[r2SCAN molecular dynamics] aluminium arsenide (F-43m, cubic), Al recoil, bonded to 4 As, 144-atom cell at 0 K, kicked along [-1 1 0.2], 43° from pointing at a bonded neighbour, on a line that passes 0.6 Å from the Al atom 4.0 Å ahead, one trajectory after a recoil of 10.9 eV: time of the highest potential energy = 139.4 fs, distance of the struck atom from its site (at the highest potential energy) = 4.87 Å, closest Al-Al approach in the cell = 2.46 Å, closest Al-As approach in the cell = 1.93 Å, closest As-As approach in the cell = 3.08 Å
[r2SCAN molecular dynamics] aluminum trifluoride, Al recoil, α-AlF3 structure, bonded to 6 F, 176-atom cell at 0 K, kicked along [-0.28 1 -0.72 -0.28], 24° from pointing at a bonded neighbour, on a line that passes 0.8 Å from the F atom 1.6 Å ahead, one trajectory after a recoil of 74 eV: time of the highest potential energy = 76.8 fs, distance of the struck atom from its site (at the highest potential energy) = 4.28 Å, closest Al-Al approach in the cell = 2.01 Å, closest Al-F approach in the cell = 1.09 Å, closest F-F approach in the cell = 1.69 Å
[r2SCAN molecular dynamics] indium gallium zinc oxide, O recoil, layered, Ga/Zn-ordered structure, axes b < a < c, bonded to 2 Ga and 2 Zn, 182-atom cell at 0 K, kicked along [0.54 1 0.46], 52° from pointing at a bonded neighbour, on a line that passes 1.1 Å from the In atom 4.6 Å ahead, one trajectory after a recoil of 14.3 eV (remark: may be off, as a trajectory didn't conserve energy well): time of the highest potential energy = 106.4 fs, distance of the struck atom from its site (at the highest potential energy) = 4.16 Å, closest Ga-Ga approach in the cell = 2.83 Å, closest Ga-In approach in the cell = 3.32 Å, closest Ga-O approach in the cell = 1.56 Å, closest Ga-Zn approach in the cell = 2.68 Å
[r2SCAN molecular dynamics] tungsten disulphide, W recoil, 2H polytype, bonded to 6 S, 150-atom cell at 0 K, at r2SCAN+rVV10's lattice, kicked about 3° off the line of one of its bonds, away from that neighbour, 42° from pointing at a bonded neighbour, 47° from the c axis, on a line that passes 1.3 Å from the S atom 3.8 Å ahead, one trajectory after a recoil of 20.6 eV: time of the highest potential energy = 193.2 fs, distance of the struck atom from its site (at the highest potential energy) = 3.56 Å, closest S-S approach in the cell = 2.47 Å, closest S-W approach in the cell = 2.04 Å, closest W-W approach in the cell = 2.47 Å